## ordered AlP0.5Sb0.5(110) surface (I-42d), 10.3 Å thick layer
DFT (r2SCAN) results
E_vac − E_CBM: 4.45 eV

## Al2InTi3 (P4/mmm)
rev-vdW-DF2 results
DOS near E_F (about ±0.2 eV): 0.854 states/eV per atom

## Y2TiNbGe2 (P-4m2), neutral Y vacancy, 24-atom cell, from the pure elements
DFT (r2SCAN) results
E_f: 3.40 eV

## Cu2NiSc3(010) surface (Cmmm), 6.7 Å thick layer
mBEEF results
DOS near E_F (about ±0.2 eV): 0.813 states/eV per atom